Task: estimate the r2SCAN meta-GGA result for SrCu2GeSe4 in Ama2.
Answer: m_e*[100] 0.43 m_0, electron effective mass along the c axis 0.52 m_0 and effective mass of electrons along the crystallographic b axis 1.2 m_0

Q: What does r2SCAN meta-GGA give for trigonal MgGd₆Si₂S₁₄ in P3?
A: The m_e* (∥ ab) is 2.0 m_0 and the electron effective mass along the c axis is 1.1 m_0.

Q: What does r²SCAN+rVV10 give for Ni2(m-dobdc) (C₈H₂Ni₂O₆)?
A: The electron effective mass along the c axis is 19 m_0.

Task: estimate the r²SCAN+U+rVV10 result for trigonal PuMnRbBr₆ in P3̄1c.
Answer: m_e* (∥ ab) 23 m_0

Task: estimate the r2SCAN meta-GGA result for monoclinic W₂AcTlO₈ in C2/c.
Answer: electron effective mass m_e* at 9° from the (001) normal 1.2 m_0, m_e* at 9° from a 2.0 m_0 and effective mass of electrons along the crystallographic b axis 2.5 m_0

Task: estimate the r2SCAN meta-GGA result for orthorhombic AgAc₄LiO₈ in Cmmm.
Answer: m_e*[100] 0.78 m_0 and electron effective mass along the c axis 0.78 m_0

Task: estimate the r2SCAN meta-GGA result for monoclinic ordered Cs₀.₅K₁.₅CdSn in Pm.
Answer: effective mass of electrons along the crystallographic b axis 0.31 m_0, electron effective mass along a direction 14° from [101̄] 0.65 m_0 and electron effective mass along a direction 17° from [101] 1.9 m_0

Q: What does r2SCAN meta-GGA give for Rb2AgNbO4 in I-4?
A: The m_e* (∥ ab) is 0.70 m_0 and the electron effective mass along the c axis is 0.74 m_0.

Q: What does r2SCAN meta-GGA give for tetragonal ordered PbZr₀.₇₅Ti₀.₂₅O₃ in I4mm?
A: The m_e* (∥ ab) is 0.39 m_0 and the electron effective mass along the c axis is 0.28 m_0.

Task: estimate the r2SCAN meta-GGA result for K2AmP4O12 in I-4.
Answer: m_e* (∥ ab) 0.50 m_0 and electron effective mass along the c axis 0.54 m_0

Task: estimate the r2SCAN meta-GGA result for triclinic LiPTeO₅ in P1̄.
Answer: electron effective mass along a direction 12° from [110] 1.3 m_0, electron effective mass m_e* at 11° from the (001) normal 1.7 m_0 and electron effective mass along a direction 8° from [11̄0] 4.6 m_0

Task: estimate the r²SCAN+rVV10 result for monoclinic PaIn₃Sr₂Se₆ in C2/m.
Answer: effective mass of electrons along the crystallographic b axis 18 m_0 and m_e* at 8° from a 25 m_0